DFT results

formula; symmetry; method; g(EF) [per eV per atom]
TaMo3; Imma, No. 74; r2SCAN; 0.40
Cu2FeTi3S8; R-3m, No. 166; r2SCAN; 0.41
Lu7Pd2Te2; Imm2, No. 44; r2SCAN; 0.77
La3Mg4Pd4; Immm; r2SCAN; 0.57
Ir2InGa2; P4/mbm, No. 127; r2SCAN; 0.25
Cs2CdF5; P4/mmm, No. 123; r2SCAN; 0.34
ScPt8; I4/mmm; r2SCAN; 1.04
VMnCoRu; F-43m, No. 216; r2SCAN; 0.24
Ba2Zr6O13; C2/m, No. 12; r2SCAN; 0.076
Ca3Au9Sb2; Immm, No. 71; r2SCAN; 0.30
NiPd9Pt2; P4/mmm, No. 123; r2SCAN; 1.25
SrY3Ru; P63/mmc; r2SCAN; 0.63
DyTiGe; P4/nmm; r2SCAN; 0.37
Ac4RhPtBr2; P2/m, No. 10; r²SCAN+rVV10; 0.52
PdHf3S6; R-3, No. 148; r2SCAN; 0.094
Ca2ScIn3; Cmmm, No. 65; r2SCAN; 0.46
Na3Hg2F8; C2/m, No. 12; r2SCAN; 0.41
ScNb5; Cmmm; r2SCAN; 1.22
Sc2HfZr; R3m; r2SCAN; 1.15
Ti6CoBi2; P-62m, No. 189; r2SCAN; 0.54
Ti3CoIr2GaAl2; Amm2, No. 38; r2SCAN; 0.35
W2Ga3Al4; C2/m; r2SCAN; 0.25
SrLa2YS4; P2/m; r2SCAN; 0.43
Mg6Pd10Ag; P-31m, No. 162; r2SCAN; 0.26